## HfZrCu6 [Pmm2], neutral Cu vacancy (site 3 of 4), 32-atom cell
HSE06 results
N(E) within ~0.4 eV of EF: 0.419 states/eV per atom

## Nb3Cr [Fm-3m], Mn_Cr defect, site fraction 1/8
PBEsol results
N(E) within ~0.4 eV of EF: 1.238 states/eV per atom